am-InGaZnO4, O atom (bonded to 1 In, 2 Ga and 1 Zn; to 1 In and 2 Ga without the defect; 2.91 Å from the defect) at interstitial H (charge -1; as H on metal; nearest metals Zn at 1.7 Å, In at 1.9 Å, Zn at 2.7 Å, In at 2.9 Å and Ga at 3.3 Å) by HSE06 on r2SCAN geometries (remark: such values missed their lab check; a learned potential made the glass; usually not the lowest form at this charge; includes a lasting rearrangement of the glass) -> ¹⁷O NMR quadrupolar coupling parameter C_Q 4.18 MHz